Within optB88-vdW//rev-vdW-DF2, Ir(CH3NC(CH3)NCH2)(CO)2 adsorbed on Ir(111) precovered with 6.2 CN per nm² (in-plane cell area 1.61 nm²) (remark: the same calculation in rev-vdW-DF2 missed its lab check on clean surfaces; the layer rearranges into a higher form than its reference, and a lower one may exist; the search may have missed a lower arrangement of the layer) is found to have an energy of formation from Ir(s), CH4(g), NH3(g), H2O(g) and H2(g) of 5.85 eV.